DFT results

* Be2AuCu [Fm-3m, #225], (210) surface: r2SCAN work function Φ 4.7 eV
* SmNi2B2C [I4/mmm], (110) surface, no spin: r2SCAN work function Φ 3.6 eV
* Sc4YO [Cmcm, #63], (110) surface: r²SCAN+rVV10 work function Φ 3.0 eV
* Nb2Ti [P2_1/m, #11], (201) surface: r²SCAN+rVV10 work function Φ 3.9 eV
* Re2TaTi [R-3m, #166], (11-20) surface: r2SCAN work function Φ 4.7 eV
* Ru2NbTi [Cmmm, #65], (120) surface: r2SCAN work function Φ 4.5 eV
* V3W6Mo2 [C2/m], (311) surface: r2SCAN work function Φ 4.8 eV
* Au2Ag3Rb [P6/mmm, #191], (11-21) surface: r2SCAN work function Φ 3.4 eV
* NiHf2 [I4/mcm, #140], (332) surface, non-spin-polarized: r2SCAN work function Φ 4.0 eV
* ordered Nb3Sn0.25Ge0.75 [Fm-3, #202], (111) surface: r2SCAN work function Φ 3.9 eV
* Mo6V2Ti [P-31m, #162], (11-22) surface: r2SCAN work function Φ 3.9 eV
* FeCoSi2 [P21/m], (011) surface: r2SCAN work function Φ 4.5 eV
* Nb2TiC3 [Immm, #71], (130) surface: r2SCAN work function Φ 3.6 eV
* Ta3B4 [Immm, #71], (150) surface: r2SCAN work function Φ 4.6 eV
* YCa3O4 [C2/m, #12], (100) surface: r2SCAN work function Φ 3.6 eV
* Ag8Ba [Cmcm, #63], (010) surface: PBEsol work function Φ 3.6 eV
* Sr4TiTa3O12 [Im-3m], (211) surface: r2SCAN work function Φ 3.0 eV
* Sc3As2S [Immm, #71], (010) surface: r²SCAN+rVV10 work function Φ 3.4 eV
* IrNiTa [Pnma, #62], (013) surface, non-spin-polarized: r2SCAN work function Φ 4.9 eV
* BiGe2O6 [P-31m, #162], (11-22) surface: r²SCAN+rVV10 work function Φ 6.5 eV
* PtAcSb [P6_3/mmc, #194], (10-13) surface: r2SCAN work function Φ 3.2 eV
* Rh2P [Fm-3m, #225], (331) surface: r2SCAN work function Φ 4.7 eV
* AlGaCo [Pnma, #62], (212) surface, non-spin-polarized: r2SCAN work function Φ 4.7 eV
* TaHgS2 [R-3m, #166], (0001) surface: r²SCAN+rVV10 work function Φ 5.0 eV